DFT results

C substituting for O in low quartz (silica) (total spin moment of 1 μB in the -1 charge state and 0 μB in the -2 charge state) was studied in DD-r2SCAN (remark: such values missed their lab check), where its E_rel (q = -1, from the q = -2 geometry) equals 1.97 eV and its E_rel (q = -2, from the q = -1 geometry) equals 2.36 eV.
Within DD-r2SCAN, interstitial H in baddeleyite-type hafnium oxide (total spin moment of 1 μB in the 0 charge state and 0 μB in the -1 charge state) (remark: one charge is never the lowest (negative U); such values missed their lab check) is found to have an E_rel (q = 0, from the q = -1 geometry) of 1.76 eV, a Huang–Rhys factor S for relaxation in charge state 0 from the geometry of charge state -1 of 51, a ħΩ (charge 0, 0/-1 configuration coordinate) of 31 meV, an E_rel (q = -1, from the q = 0 geometry) of 2.07 eV, a Huang–Rhys factor S for relaxation in charge state -1 from the geometry of charge state 0 of 49 and a ħΩ (charge -1, 0/-1 configuration coordinate) of 40 meV.
Within DFT-r2SCAN, a vacancy of O next to a vacancy of O in β-Ga2O3 (space group C2/m) (on the O site with 3 Ga neighbours at a mean 1.91 Å and the O site with 3 Ga neighbours at a mean 1.87 Å, net spin 1 μB at charge +3 and 0 μB at charge +2, in a metastable form at charge +3) (remark: one charge is never the lowest (negative U); the pair isn't bound at some charges; one charge would lose its carrier to a band; from an extrapolated curve; such values missed their lab check) is found to have an E_rel (q = +3, from the q = +2 geometry) of 0.97 eV and a Huang–Rhys factor S for relaxation in charge state +3 from the geometry of charge state +2 of 40.
Within DD-r2SCAN, interstitial W in wurtzite GaN (space group P63mc) (net spin 2 μB at charge +2 and 1 μB at charge +1, in a metastable form at charge +2) (remark: such values missed their lab check) is found to have an E_rel (q = +2, from the q = +1 geometry) of 1.28 eV, a Huang–Rhys factor S for relaxation in charge state +2 from the geometry of charge state +1 of 54, a ħΩ (charge +2, +2/+1 configuration coordinate) of 22 meV, an E_rel (q = +1, from the q = +2 geometry) of 0.78 eV, a Huang–Rhys factor S for relaxation in charge state +1 from the geometry of charge state +2 of 35 and a ħΩ (charge +1, +2/+1 configuration coordinate) of 19 meV.
The vacancy-Al pair (V_O–Al_Ga) in IGZO (space group P2/m) (cation-ordered model, O sublattice site surrounded by 2 Ga + 2 Zn at 1.99 Å on average, spin moment 1 μB at charge +1 and 0 μB at charge 0, higher-energy local minimum at charge +1) was studied in HISS (remark: one charge is never the lowest (negative U); the pair isn't bound at some charges; such values missed their lab check), where its E_rel (q = +1, from the q = 0 geometry) equals 1.47 eV, its Huang–Rhys factor S for relaxation in charge state +1 from the geometry of charge state 0 equals 67, its ħΩ (charge +1, +1/0 configuration coordinate) equals 19 meV, its E_rel (q = 0, from the q = +1 geometry) equals 1.25 eV, its Huang–Rhys factor S for relaxation in charge state 0 from the geometry of charge state +1 equals 51 and its ħΩ (charge 0, +1/0 configuration coordinate) equals 21 meV.
Within DD-r2SCAN, the vacancy-As pair (V_C–As_Si) in 4H-silicon carbide (C(h) and Si(h) sites, M = 0 μB (q = +1) and 1 μB (q = 0)) (remark: such values missed their lab check) is found to have an E_rel (q = +1, from the q = 0 geometry) of 0.56 eV, a Huang–Rhys factor S for relaxation in charge state +1 from the geometry of charge state 0 of 14, a ħΩ (charge +1, +1/0 configuration coordinate) of 35 meV, an E_rel (q = 0, from the q = +1 geometry) of 0.60 eV, a Huang–Rhys factor S for relaxation in charge state 0 from the geometry of charge state +1 of 14 and a ħΩ (charge 0, +1/0 configuration coordinate) of 38 meV.
Sb on N's site in beta-Si3N4 (space group P63/m) (on the N site with 3 Si neighbours at a mean 1.74 Å, net spin 1 μB at charge +3 and 0 μB at charge +2, in a metastable form at charge +2) was studied in HISS (remark: it has rearranged away from the named sites; such values missed their lab check), where its E_rel (q = +3, from the q = +2 geometry) equals 0.87 eV, its Huang–Rhys factor S for relaxation in charge state +3 from the geometry of charge state +2 equals 20, its ħΩ (charge +3, +3/+2 configuration coordinate) equals 37 meV, its E_rel (q = +2, from the q = +3 geometry) equals 0.91 eV, its Huang–Rhys factor S for relaxation in charge state +2 from the geometry of charge state +3 equals 20 and its ħΩ (charge +2, +3/+2 configuration coordinate) equals 39 meV.
Within DFT-HSE06, Si substituting for Zr in m-zirconia (total spin moment of 1 μB in the -1 charge state and 0 μB in the -2 charge state) (remark: such values missed their lab check) is found to have an E_rel (q = -1, from the q = -2 geometry) of 1.19 eV, a Huang–Rhys factor S for relaxation in charge state -1 from the geometry of charge state -2 of 21, a ħΩ (charge -1, -1/-2 configuration coordinate) of 52 meV, an E_rel (q = -2, from the q = -1 geometry) of 0.91 eV, a Huang–Rhys factor S for relaxation in charge state -2 from the geometry of charge state -1 of 17 and a ħΩ (charge -2, -1/-2 configuration coordinate) of 46 meV.
Within DFT-HSE06, P substituting for O in alpha-alumina (overall spin moment 0 μB when the defect charge is +3, 1 μB when it is +2, metastable arrangement when it is +2) (remark: it has rearranged away from the named sites; one charge is never the lowest (negative U); such values missed their lab check) is found to have an E_rel (q = +3, from the q = +2 geometry) of 1.53 eV, a Huang–Rhys factor S for relaxation in charge state +3 from the geometry of charge state +2 of 34, a ħΩ (charge +3, +3/+2 configuration coordinate) of 38 meV, an E_rel (q = +2, from the q = +3 geometry) of 1.96 eV, a Huang–Rhys factor S for relaxation in charge state +2 from the geometry of charge state +3 of 35 and a ħΩ (charge +2, +3/+2 configuration coordinate) of 50 meV.
Within DFT-HSE06, Hg substituting for Si in zinc-blende Si0.5Ge0.5 (ordered compound, not a random alloy, M_tot(q = 0) = 2 μB, M_tot(q = -1) = 1 μB) (remark: the spin is unsure; such values missed their lab check) is found to have an E_rel (q = 0, from the q = -1 geometry) of 0.08 eV, a Huang–Rhys factor S for relaxation in charge state 0 from the geometry of charge state -1 of 6.8, a ħΩ (charge 0, 0/-1 configuration coordinate) of 12 meV, an E_rel (q = -1, from the q = 0 geometry) of 0.11 eV, a Huang–Rhys factor S for relaxation in charge state -1 from the geometry of charge state 0 of 7.6 and a ħΩ (charge -1, 0/-1 configuration coordinate) of 15 meV.
Within DFT-r2SCAN, Y substituting for La in hexagonal lanthanum oxide (space group P-3m1) (total spin moment of 0 μB in the 0 charge state and 1 μB in the -1 charge state) (remark: one charge would lose its carrier to a band; such values missed their lab check) is found to have an E_rel (q = 0, from the q = -1 geometry) of 0.84 eV, a Huang–Rhys factor S for relaxation in charge state 0 from the geometry of charge state -1 of 25, a ħΩ (charge 0, 0/-1 configuration coordinate) of 27 meV and a ħΩ (charge -1, 0/-1 configuration coordinate) of 20 meV.